DFT results

HfTa3C4 (Pm-3m)
functional: r2SCAN
density of states within about 0.2 eV of the Fermi level: 0.272 states/eV per atom

Pt3PdGe2Si2 (Pm), +1.6% uniaxial strain along [100]
functional: r2SCAN+rVV10
density of states within about 0.2 eV of the Fermi level: 0.239 states/eV per atom

AlB3N2Sb2 (P3m1)
functional: LDA
density of states within about 0.2 eV of the Fermi level: 0.148 states/eV per atom

Sn2PbSi (P3m1), on the lattice of Sn2GeSi
functional: LDA
density of states within about 0.2 eV of the Fermi level: 0.191 states/eV per atom
mean Fermi velocity: 4.218 10⁵ m/s

CaTe3 (P4/mmm)
functional: r2SCAN
remark: doubtful
density of states within about 0.2 eV of the Fermi level: 0.265 states/eV per atom

Ag5In4Sn (Cm), -2% isotropic strain within the (010) plane
functional: r2SCAN
density of states within about 0.2 eV of the Fermi level: 0.327 states/eV per atom
mean in-plane stress, positive in tension: -1.063 GPa

YbSnWO6 (P4mm), at 9 GPa
functional: LDA
remark: doubtful
density of states within about 0.2 eV of the Fermi level: 0.683 states/eV per atom

CaFe2P2 (I4/mmm), at the lattice parameters of BaFe2P2
functional: PBE
density of states within about 0.2 eV of the Fermi level: 0.639 states/eV per atom

PdPt2Ni (Pmmm)
functional: revTPSS
density of states within about 0.2 eV of the Fermi level: 1.347 states/eV per atom
mean Fermi velocity: 2.907 10⁵ m/s
spin polarisation near the Fermi level: -36.78 %
largest spin moment on one atom: 0.898 μB

NbS2, sheet
functional: PBE
density of states within about 0.2 eV of the Fermi level: 0.620 states/eV per atom
mean in-plane Young's modulus of the sheet: 85.94 N/m

In3AlSb3As (Pmmm)
functional: PBE
density of states within about 0.2 eV of the Fermi level: 0.514 states/eV per atom

La2RuAlO6 (P4/mmm)
functional: TPSS
density of states within about 0.2 eV of the Fermi level: 0.365 states/eV per atom
largest spin moment on one atom: 0.001 μB

Mn2SbPb (P-6m2), +2% biaxial (0001) strain at constant perpendicular cell length
functional: PBEsol
density of states within about 0.2 eV of the Fermi level: 0.509 states/eV per atom
mean Fermi velocity: 5.185 10⁵ m/s
spin polarisation near the Fermi level: -7.73 %
largest spin moment on one atom: 3.587 μB

TiMoN2 (P-6m2), +1.6% biaxial strain in the (0001) plane, other dimensions held
functional: PBEsol
density of states within about 0.2 eV of the Fermi level: 0.367 states/eV per atom
mean Fermi velocity: 1.993 10⁵ m/s
energy relative to the unstrained cell: 11.96 meV/atom
mean in-plane stress, positive in tension: 12.17 GPa

ordered W0.5Mo0.5N (P-3m1), +1.5% [0001] uniaxial strain
functional: rSCAN
density of states within about 0.2 eV of the Fermi level: 0.447 states/eV per atom
mean Fermi velocity: 7.403 10⁵ m/s

PdMoTe4 (P2/m), at the lattice parameters of PtMoTe4
functional: LDA
density of states within about 0.2 eV of the Fermi level: 0.723 states/eV per atom

VWGeSi3 (Amm2)
functional: LDA
density of states within about 0.2 eV of the Fermi level: 0.340 states/eV per atom

CsYAg8 (C2/m)
functional: PBEsol
remark: doubtful
density of states within about 0.2 eV of the Fermi level: 0.375 states/eV per atom

Hg2AsBr (R3m)
functional: r2SCAN+rVV10
density of states within about 0.2 eV of the Fermi level: 0.129 states/eV per atom

PdNi3Si4 (Pm)
functional: PBEsol
density of states within about 0.2 eV of the Fermi level: 0.279 states/eV per atom

rutile VO2 (P42/mnm), +1.6% biaxial strain in the (100) plane, other dimensions held
functional: PBEsol
density of states within about 0.2 eV of the Fermi level: 0.529 states/eV per atom
spin polarisation near the Fermi level: 93.04 %
largest spin moment on one atom: 1.039 μB
energy relative to the unstrained cell: 7.766 meV/atom
mean in-plane stress, positive in tension: 8.398 GPa

Ni3Al5 (P4/mmm), +2% isotropic strain within the (001) plane
functional: PBE
remark: doubtful: the k-mesh, or the interpolation on it, may be too coarse
density of states within about 0.2 eV of the Fermi level: 0.282 states/eV per atom

Co7Pd3 (P3m1), -0.5% [1-100] uniaxial strain
functional: PBE
density of states within about 0.2 eV of the Fermi level: 0.938 states/eV per atom
spin polarisation near the Fermi level: -67.18 %
largest spin moment on one atom: 1.898 μB
energy relative to the unstrained cell: 0.219 meV/atom
uniaxial stress, positive in tension: -1.121 GPa

NaHg3 (Pm-3m), at the lattice parameters of NaPb3
functional: AM05
density of states within about 0.2 eV of the Fermi level: 0.305 states/eV per atom
elastic constant C11: 6.68 GPa
elastic constant C12: -3.28 GPa
elastic constant C44: 1.93 GPa